First-principles data

When gaseous GaMe(OH)2 (name: dihydroxo(methyl)gallium) is calculated with binary-encounter-Bethe (BEB) theory on G0W0 levels//ωB97X-D3(BJ) (remark: this method missed its lab check), the σ_max (total electron-impact ionization) is 10.1 Å². We ran binary-encounter-Bethe (BEB) theory on Hartree-Fock orbitals with an ωB97M-V threshold on gaseous Ti(NMe2)3(SMe) (name: tris(dimethylamido)(methanethiolato)titanium) (remark: not checked against measurements) and found that its σ_max (total electron-impact ionization) is 33.1 Å² and its electron energy at the ionization cross section maximum is 74 eV.